crystal	system	method	result
CH3CH2O on PF3-precovered Rh(111) (3.0 PF3/nm²)	in-plane cell area 1.01 nm²	rev-vdW-DF2	net QTAIM charge on the adsorbate -0.36 e; work function change upon adsorption, ΔΦ -0.48 eV; highest harmonic vibrational frequency of the adsorbate 3020 cm^-1
CO on clean Ru(10-10)	associative (non-dissociative) adsorption at 1.09 nm⁻²	r²SCAN+rVV10	net atoms-in-molecules (Bader) charge on the adsorbate -0.26 e; adsorption-induced work function change 0.38 eV
HCOO adsorbed on Br-precovered Mo(321) with 6.3 Br atoms per nm²	in-plane cell area 1.11 nm²	rev-vdW-DF2	net QTAIM charge on the adsorbate -0.69 e; work function change upon adsorption, ΔΦ -0.17 eV; highest harmonic vibrational frequency of the adsorbate 2983 cm^-1
cyclo-CH(O)CHCHCHCH adsorbed on Ir(100)	-	rev-vdW-DF2	net QTAIM charge on the adsorbate -0.54 e; work function change upon adsorption at one adsorbate per 1.19 nm² -0.95 eV; highest harmonic vibrational frequency of the adsorbate 3082 cm^-1